transition-state theory on r2SCAN+rVV10 gives the reaction HfCl4 → HfCl3* + Cl* at a full inhibitor layer of pivalic acid (bound by tBuCOOH + OH* → C5H9O2* + H2O; 3.3 per nm²) on amorphous HfO2 with 6.7×10¹⁴ OH/cm² (1.19 nm² supercell, gas pressure 10 Pa) (remark: not checked against measurements; from a constrained structure, not a true saddle; one patch of a glass that a learned potential made; the top may be a constrained point on the way into the layer; with estimated vibrations) a log10 of the attempt frequency for reaction from the adsorbed state in s⁻¹ at 250 °C of 11.4.
transition-state theory on r2SCAN+rVV10 gives the reaction MoO2Cl2 → MoO2Cl2* (between the inhibitors) at a full inhibitor layer of ethanol (bound by EtOH → C2H5O* + ½ H2; 6.7 per nm²), less one molecule per cell, on bare W(110) (1.48 nm² cell, gas at 10 Pa) (remark: not checked against measurements; from a constrained structure, not a true saddle; the adsorbed precursor is ionized, so this holds only at about one per cell; the inhibitors move aside, over an unknown barrier; the reference layer relaxed to a lower form; the top may be a constrained point on the way into the layer; with estimated vibrations) a log10 of the attempt frequency for reaction from the adsorbed state in s⁻¹ at 400 °C of 12.0 and a log10 of the rate constant from the adsorbed state in s⁻¹ at 400 °C of 9.6.
transition-state theory on r2SCAN+rVV10 gives the reaction TiI4 → TiI3* + I* at a full inhibitor layer of butanethiol (bound by BuSH → C4H9S* + ½ H2; 6.1 per nm²) on Cu (111), bare (1.48 nm² supercell, gas pressure 10 Pa) (remark: not checked against measurements; a surface atom is drawn up, over an unknown barrier; from a constrained structure, not a true saddle; its electronic state is in doubt; with estimated vibrations) a log10 of the attempt frequency for reaction from the adsorbed state in s⁻¹ at 400 °C of 13.1 and a log10 of the rate constant from the adsorbed state in s⁻¹ at 400 °C of -7.2.
transition-state theory on r2SCAN+rVV10 predicts that the reaction [C2H6N]* + Mo(cht)(CO)3 → [C2H6N]Mo(cht)(CO)2* + CO (Mo(cht)(CO)3 = tricarbonyl(cycloheptatriene)molybdenum) at a full inhibitor layer of bis(dimethylamino)dimethylsilane (bound by SiMe2(NMe2)2 → SiC4H12N* + C2H6N*; 1.1 per nm²) on clean (100) surface of TiN (1.78 nm² supercell, gas pressure 10 Pa) (remark: not checked against measurements; a spectator ligand has slipped on or left its metal; from a constrained structure, not a true saddle; the true top may be higher; with estimated vibrations) has a log10 of the attempt frequency for reaction from the adsorbed state in s⁻¹ at 250 °C of 13.1.